[rVV10] Mo₄S₃SeTe₄ (space group P3m1, #156), +1.6% biaxial strain in the (0001) plane: lowest optical-branch frequency at the BZ center (negative for an imaginary mode) = 14.78 cm^-1
[PET-MAD-S 1.6+D3(BJ) (machine-learned potential)] rutile plumbic oxide, +0.5% biaxial strain in the (110) plane: lowest optical-branch frequency at the BZ center (negative for an imaginary mode) = 29.33 cm^-1
[HSE06 hybrid DFT] barium silver sulfide (BaAgS₂) (space group P4/mmm, #123): volume = 26.1 A^3/atom
[SevenNet-l3i5+D3(BJ) (machine-learned potential)] In4AlAs3Sb2 (space group Cm): volume = 29.7 A^3/atom